[HSE06] wurtzite aluminum nitride (P63mc), substitutional Mn on the Al site, charge +2, spin 1, about C3v symmetry, nucleus: N with 1 Mn at 1.81 Å and 3 Al at 1.97 to 1.98 Å, 1.81 Å from the atom with the most spin: isotropic ¹⁴N hyperfine coupling a = -3.19 MHz, axial ¹⁴N hyperfine coupling b (A∥ = a + 2b) = -2.67 MHz, quadrupole coupling eQVzz/h of ¹⁴N = 2.07 MHz, field-gradient asymmetry η = 0.00, net spin on the atom (in its Voronoi cell) = -0.050 electrons, net s spin on the atom (in its PAW sphere) = -0.003 electrons